- 2H-SiC, initial structure: wurtzite: PET-OMat-S (machine-learned potential) energy relative to the R3m structure 7.28 meV/atom